When MeOH adsorbed on α-quartz SiO2(0001) with 9.7 geminal silanols per nm² (coverage 0.70 per nm², intact) is calculated with CCSD(T)-corrected RPA+rSE//r2SCAN+rVV10 (remark: this method missed its lab check), the adsorption energy (negative if bound) is -0.55 eV.